Calculated properties

Crystal  Space group  Method  Result
double perovskite ScKCs2Cl6  -  r²SCAN+rVV10  mean net atomic charge of Cs from Bader analysis 0.89 e; mean net atomic charge of K from Bader analysis 0.84 e; mean net atomic charge of Sc from Bader analysis 2.02 e; mean net atomic charge of Cl from Bader analysis -0.77 e
rhombohedral IrCrF6  R-3  r²SCAN+U  effective density of states for holes at T = 300 K 2.2e+20 cm^-3; energy separation to the next valence band of the same spin 0.09 eV; splitting between the highest spin-up and highest spin-down valence states 0.16 eV
Ca8NiCu2  C2/m  r²SCAN+rVV10  C_abs/V of a small sphere in water (400–700 nm) 56 μm²/μm³; C_abs/V of a small sphere in water (700–1350 nm) 5.6 μm²/μm³
orthorhombic RhZrGe  Pnma  r²SCAN  formation energy per atom -1.0 eV atom⁻¹
orthorhombic Zn6Ni6Ca  Immm  r²SCAN  ε2 at 0.5 eV excluding the intraband (Drude) term 86; ε2 at 0.75 eV excluding the intraband (Drude) term 49; ε2 at 1 eV excluding the intraband (Drude) term 41; ε2 at 1.25 eV excluding the intraband (Drude) term 39; ε2 at 1.5 eV excluding the intraband (Drude) term 30; ε2 at 2 eV excluding the intraband (Drude) term 16
CuHP2O6  C2/c  r²SCAN  r2SCAN Eg w/o SOC 2.36 eV
body-centered tetragonal In  -  r²SCAN  ρ × λ (worst axis) 7.83 ×10⁻¹⁶ Ω m²
tetragonal AsTe  I4/mmm  r²SCAN+rVV10  ρ × λ (worst axis) 12.4 ×10⁻¹⁶ Ω m²
orthorhombic GaCuNiCa2  Imm2  r²SCAN  ε2 at 0.5 eV excluding the intraband (Drude) term 56; ε2 at 0.75 eV excluding the intraband (Drude) term 43; ε2 at 1 eV excluding the intraband (Drude) term 22; ε2 at 1.25 eV excluding the intraband (Drude) term 18; ε2 at 1.5 eV excluding the intraband (Drude) term 16; ε2 at 2 eV excluding the intraband (Drude) term 13
orthorhombic Bi8Pd4Ca3  Pbam  r²SCAN+rVV10  number of 4d electrons per palladium atom in filled states 9.4; palladium 4d band centre (filled states only, Fermi level at zero) -3.21 eV; number of 6s electrons per bismuth atom in filled states 1.9; bismuth 6s band centre (filled states only, Fermi level at zero) -10.96 eV; number of 6p electrons per bismuth atom in filled states 3.5; bismuth 6p band centre (filled states only, Fermi level at zero) -2.81 eV
tetragonal Ni2TeO6  P42/mnm  r²SCAN+U  mean net atomic charge of Ni from Bader analysis 1.53 e; mean net atomic charge of Te from Bader analysis 3.42 e; mean net atomic charge of O from Bader analysis -1.08 e
monoclinic C9H8N2O  P21  r²SCAN+rVV10 shifted to the HSE06 gap  direct absorption edge (α = 1 μm⁻¹) 3.44 eV; computed E_onset − Eg 0.04 eV; direct absorption edge (α = 10 μm⁻¹) 3.47 eV; coefficient of direct absorption for 589 nm light 0.00 per μm; ideal solar conversion efficiency of a 0.5 micron thick PV cell without phonon-assisted absorption 1.5 %